First-principles data

YSbSe3 (space group Immm) by MACE-MPA-0 (machine-learned potential) (remark: doubtful: it relaxed to a cell whose proportions differ from the given one's by over 8%) → V/N 29.4 Å^3/atom